Calculated properties

Within ωB97M-V/C-PCM//B3LYP-D4, the solution-phase reaction HCl + Ga(OH)2(AsH2)(H2O) → AsH3 + GaCl(OH)2(H2O) (solvent: water) (undissociated solutes at 1 mol L⁻¹ in pure water, no explicit solvent molecules) (remark: checked against only a few measurements) is found to have a free-energy change ΔG from reactants to products at 25 °C of -65.9 kJ/mol.
Within PBEsol ΔSCF on r2SCAN+rVV10 geometries, a Cl atom (in a molecule with no bond to the surface; bonded to Hf; accepting 2 H bonds from O) of intact adsorbed HfCp2Cl2 on am-SiO2 with a surface OH concentration of 4.1 per nm² (at a coverage of 0.69/nm²) (remark: not checked against measurements; one small patch, and a learned potential made the glass; the surface is metastable, as it has a lower form) is found to have a core-level Cl 2p3/2 binding-energy shift (relative to Cl bonded to Hf in gaseous HfCp2Cl2) of 0.27 eV.
oxygen interstitial close to the SiO2/Si3N4 interface (2.9 Å into the amorphous Si3N4 from interface 1, bonded to 2 Si at charge +1, bonded to 2 Si at charge -2, Fermi level at the VBM of amorphous Si3N4, against O2 molecules) was studied in HSE06 (remark: one site in one model; not checked against measurements), where its ΔE_f, charge state -2 equals 2.72 eV.
the dissociative attachment process e + FeCl3 → Cl⁻ + FeCl2 in the gas phase was studied in r2SCAN-D4//ωB97X-D3(BJ) (remark: not checked against measurements), where its E_th (thermochemical, 0 K) equals -0.64 eV.
an isolated pair of neutral He and Mo atoms (lowest electronic state found, relative to the separate atoms) was studied in scalar-relativistic Hartree-Fock (remark: not checked against measurements), where its interaction energy at a separation of 0.07 Å equals 9958.9 eV, its interaction energy at a separation of 0.1 Å equals 5815.6 eV, its interaction energy at a separation of 0.125 Å equals 4025.9 eV, its interaction energy at a separation of 0.15 Å equals 2917.5 eV, its interaction energy at a separation of 0.2 Å equals 1701.6 eV and its interaction energy at a separation of 0.25 Å equals 1104.9 eV.
Fe on Ga's site in wurtzite GaN (P63mc) was studied in r2SCAN, where its closest iron–nitrogen distance, charge state +2 equals 1.84 Å, its Δr(Fe) from the lattice site, q = +2 equals 0.01 Å, its closest iron–nitrogen distance, charge state +1 equals 1.90 Å, its Δr(Fe) from the lattice site, q = +1 equals 0.01 Å, its closest iron–nitrogen distance, charge state 0 equals 1.96 Å and its Δr(Fe) from the lattice site, q = 0 equals 0.01 Å.
An O atom (neighbours Ga at 1.83 Å (which has 4 O), In at 2.08 Å (5 O), In at 2.08 Å (4 O); 2.09 Å from the defect) at an O vacancy holding one H (charge +1; as H on metal; the missing O was bonded to 4 In; nearest metals In at 2.1 Å, In at 2.2 Å, In at 2.3 Å, Ga at 3.3 Å and In at 3.6 Å) in amorphous indium-gallium oxide (1:2 In:Ga) was studied in r2SCAN (remark: such values missed their lab check; a learned potential made the glass), where its NQCC C_Q for ¹⁷O equals 5.50 MHz and its EFG asymmetry parameter η equals 0.40.
the reaction cyclo[C(CH3)CH2CH2CH2CH2CH]* → cyclo[C(CH3)CH2CH2CH2CHCH]* + H* on Mo(110) was studied in optB88-vdW//rev-vdW-DF2 (remark: not checked against measurements), where its reaction energy at infinite separation of the adsorbed species equals -0.52 eV.
Within r2SCAN, C diffusion along the Σ11 (113)[1-10] symmetric tilt grain boundary in fcc Rh (remark: this method missed its lab check) is found to have an energy difference between substitutional C and the most stable state of C there of 1.49 eV and an energy of the C interstitial relative to the lowest-energy C configuration there of 0.00 eV.
Within PBEsol (partly with r2SCAN force constants) + T-matrix and Boltzmann transport, a vacancy on Ga's site in beta-Ga2O3 (C2/m) (octahedral Ga site, charge -3, no free-carrier scattering, 1e20 defects/cm³) (remark: the same calculation in r2SCAN missed its lab check on dopants that give free carriers; the defect's scattering is probably a little low; the longest shear waves are probably too slow; a lower structure may have been missed; this charge state may not be the stable one) is found to have a defect contribution to the mean phonon scattering rate at 1 THz of 1.6 ns⁻¹.
Within r2SCAN, a Ga atom (bonded to 4 O; 3.43 Å from the defect) at interstitial H (charge -1; as a hydroxyl; nearest metals Ga at 2.5 Å, Zn at 2.7 Å, In at 2.8 Å, In at 3.1 Å and In at 3.1 Å) in amorphous InGaZnO4 of low density (4.75 g/cm³) (remark: not checked against measurements; a learned potential made the glass; metals trap two of the electrons, and in HSE06 such forms are almost never as stable as charge +1; includes a lasting rearrangement of the glass; without the cell's charged background, about 0.2 eV higher per unit of positive charge; with the core hole its sign may differ) is found to have an initial-state ΔBE(Ga 1s) vs. the Ga mean in the defect-free film of 0.40 eV and a Ga 1s binding energy shift without final-state effects, relative to the same atom in the absence of the defect of 0.56 eV.
Within HSE06, RhBi3 intermetallic (Pnma) (DFT-r2SCAN optimised structure, b_0 < a_0 < c_0) (remark: without dispersion, so weakly bound layers or chains may lie too far apart) is found to have a resistivity–mean free path product for transport along a, constant-λ approximation of 30.5 ×10⁻¹⁶ Ω m², a (ρ₀λ)_b, constant mean free path of 15.6 ×10⁻¹⁶ Ω m², a ρλ along the c axis at constant λ of 28.7 ×10⁻¹⁶ Ω m² and a ρλ product (constant mean free path, from the direction-averaged conductivity) of 22.8 ×10⁻¹⁶ Ω m².